DFT results

InSc₂AlO₆ [Cm] by DFT (r2SCAN) -> density 4.694 g/cm^3, mean nearest-neighbour distance 1.979 Å, lattice parameter along the a axis 11.43 Å, b-axis length 3.116 Å, lattice parameter c 6.728 Å, β (conventional cell) 104.7 deg
Al₂Te₅ [C2/m], sheet, 2 layers by HSE06+D3 -> electron affinity 3.52 eV
Ti2TaMn3 [P4/mmm], (110) surface, 8.4 Å film by WC (remark: doubtful: it includes the strain energy of another functional's geometry) -> γ_surf 3.14 J m⁻²
LiAgSc₂Se₄ [I-4] by hybrid DFT (HSE06) -> harmonic mean of the directional hole effective masses 1.742 mₑ
Fe₄Co₃ [R-3m], (0001) face, 11.3 Å film by DFT (PBEsol) -> N(E) within ~0.2 eV of EF 0.706 states/eV per atom, spin polarization near the Fermi level -47.50 %, highest spin moment of any atom 3.000 Bohr magnetons
NbRh₅In₄ [P4/mmm], (101) face, 11.9 Å film by DFT (r2SCAN) -> workfunction 3.94 eV
Ag8CuIn5 [P3m1] by DFT (LDA) -> N(E) within ~0.4 eV of EF 0.321 states/eV per atom
AgPbSeF [P4/nmm], neutral vacant Se site (VSe), 32-atom cell, from the pure elements by DFT (PBEsol) -> formation energy E_f 1.83 eV
Zr2Si [P-62m], (10-10) surface, 12.7 Å film by DFT (r2SCAN) -> workfunction 3.61 eV
SnGeSe4 [P-42c], (101) surface, 5.0 Å film by DFT (r2SCAN) -> E_vac − E_VBM 6.23 eV
LiAuH₂ [R-3m], (11-20) face, 4.7 Å film by DFT (PBEsol) -> E_vac − E_VBM 4.90 eV
GeSi₂ [I4₁/amd], (110) face, 9.6 Å film, hydrogen-capped by hybrid DFT (HSE06) -> electron affinity 3.43 eV
ZrPtSe₂Te₂ [P-3m1] by rVV10 -> N(E) within ~0.4 eV of EF 0.375 states/eV per atom
In₃Ga₅Sb₈ [Pmm2], neutral vacant Sb site (VSb) (site 1 of 6), 32-atom cell, from the pure elements by DFT (PBEsol) (remark: doubtful) -> formation energy E_f 2.62 eV
Ti₂TaGe [P4/mmm], (110) face, 4.7 Å film by DFT (PBEsol) -> workfunction 4.48 eV
Ni3Si4 [R-3m], Ge substituting for Si (6-fold site), 1 in 16 by DFT (r2SCAN) -> energy of substitution 0.27 eV